DFT results

| Crystal | System | Method | Remark | Result |
|---|---|---|---|---|
| amorphous HfO2 with 6.7 OH per nm² | reaction MoF6 → MoF5* + F* (with one of the surface's O pulled off it and onto the Mo in the product's settled form), 1.19 nm² cell | rev-vdW-DF2//r2SCAN+rVV10 | r2SCAN+rVV10 missed its lab check on barriers; a higher saddle may lie on the way; one patch of a glass that a learned potential made; other bonds change too | transition-state energy relative to the separated reactants -1.61 eV |
| bare W(110) surface | reaction Mo(NtBu)2(NMe2)2 → Mo(NtBu)2(NMe2)* + NMe2* (Mo(NtBu)2(NMe2)2 = bis(tert-butylimido)bis(dimethylamido)molybdenum) at a full inhibitor layer of pyridine (bound by pyridine → C5H4N* + ½ H2; 4.7 per nm²), less one molecule per cell,, surface cell area 1.48 nm² | optB88-vdW//r2SCAN+rVV10 | not checked against measurements; from a constrained structure, not a true saddle | transition-state energy relative to the separated reactants 1.90 eV; activation barrier relative to the adsorbed state 3.14 eV; transition-state destabilization by the inhibitor (positive if raised), inhibited minus uninhibited surface at their respective best sites 6.69 eV |
| bare Cu(111) surface | reaction [C4H9S]* + Hf(NEtMe)4 → NEtMe* + [C4H9S]Hf(NEtMe)3* (Hf(NEtMe)4 = tetrakis(ethylmethylamido)hafnium) at a full inhibitor layer of butanethiol (bound by BuSH → C4H9S* + ½ H2; 6.1 per nm²), less one molecule per cell,, surface cell area 1.48 nm² | r2SCAN+rVV10 | not checked against measurements; a higher saddle may lie on the way; a surface atom is drawn up, over an unknown barrier; an inhibitor lifts off the surface, over an unknown barrier; an unconfirmed saddle | transition-state energy relative to the separated reactants 2.17 eV; activation barrier relative to the adsorbed state 2.85 eV |
| a-HfSiO4 | reaction Si-O + H2 → Si-H + H-O of one molecule with one Si-O bond, for cleavage of an individual 1.59 Å Si–O bond chosen for a low-lying transition state, target Si bearing 4 O, departing O shared by 1 Si and 1 Hf, bridging angle 103° | r2SCAN+rVV10 | barely checked against measurements; a learned potential made the glass; probably about 0.2 eV too low, to judge by coupled cluster on molecules; the search is unsure in glasses with a metal; the attacked bond doesn't fully break | transition-state energy relative to the gas-phase molecule and pristine glass 1.58 eV; reaction barrier measured from the molecule's most stable state beside the bond 1.56 eV |